Computed values

Within r2SCAN meta-GGA, Re at the Ga position (Re$_\text{Ga}$) in wurtzite GaN is found to have a nearest-neighbour distance d$_{NN}$ of Re (neighbour: N), charge +4 of 1.83 Å, a Re off-site displacement, q = +4 of 0.04 Å, a nearest-neighbour distance d$_{NN}$ of Re (neighbour: N), charge +3 of 1.89 Å, a Re off-site displacement, q = +3 of 0.05 Å, a nearest-neighbour distance d$_{NN}$ of Re (neighbour: N), charge +2 of 1.94 Å and a Re off-site displacement, q = +2 of 0.06 Å.